Simulation summary

HSE06 gives ordered Mg0.2Cd0.8O [P3m1, #156] a calculated smallest direct band-gap energy Eg,dir of 1.01 eV.
r²SCAN gives the (100) ScMnPt2 surface [I4/mmm, #139] a specific surface energy of 1.4 J/m^2.
HSE06 predicts that Ba4PdO6 [R-3c] has a calculated smallest direct band-gap energy Eg,dir of 2.90 eV.
r²SCAN predicts that AuHgZn2As2Br2 [Pmma] has a volume per atom of 28 Å³/atom.